First-principles data

crystal & symmetry & system & functional & remark & result & expt. \\
\hline
ZnSiCS & R3m & - & PBE+D3(BJ) & without LO-TO splitting & ω$_{max}$(Γ) 877 cm-1 & - \\
NiZnInBi & P3m1 & - & PBEsol & - & calculated electronic band gap 0.00 eV & - \\
GeNiSi(110) surface & F$\bar{4}$3m & 7.8-Å-thick slab & PBE & - & surface energy 0.87 J/m2 & - \\
SnGe$_6$C & P3m1 & neutral vacancy on the Ge sublattice (site 4 of 6), simulation box of 32 atoms & GFN1-xTB (tight binding) & - & DOS near E$_F$ (about ±0.4 eV) 0.277 states/eV per atom & - \\
CsAgO & I4/mmm & Cl substitutional on O, sublattice concentration 1/12 & PBE+D3(BJ) & doubtful: it includes the strain energy of another functional's geometry & energy of substitution 1.22 eV & - \\
zinc-blende GaAs(110) surface & - & 8.0-Å-thick slab & vdW-DF-C09 & - & surface energy 0.80 J/m2 & surface energy = 0.86 J/m² (zinc-blende, (110) face) \\
WZ InP(11$\bar{2}$0) surface & - & 8.4-Å-thick slab & r²SCAN+D3(BJ)-ATM & - & valence band maximum below the vacuum level 5.61 eV & InP (F-43m): ionisation energy = 5.75 eV \\
ZrMo2O8 & - & Nb substituting for Mo in a sheet, 25% Nb & PBE & doubtful & valence band maximum below the vacuum level 8.47 eV & - \\
D03 Fe$_3$Ga(110) surface & - & 6.0-Å-thick slab & PBEsol & - & vacuum work function 4.81 eV & - \\
BaLaGaO4 & I4mm & (100) surface, 6.0 Å film & PBE0@PBE & - & calculated lowest direct bandgap 3.520 eV & - \\
In2AlAs2Sb & Imm2 & (100) surface, 4.4 Å film & PBE & - & CBM depth below vacuum 3.79 eV & - \\
Zr$_2$NbN$_3$ & P$\bar{3}$m1 & - & PBEsol & - & DOS near E$_F$ (about ±0.4 eV) 0.356 states/eV per atom & - \\